Calculated properties

At the DFT-LDA level, Ti5Ir6Zn (Immm) (remark: doubtful: it includes the strain energy of another functional's geometry) shows a formation energy of -0.83 eV/atom.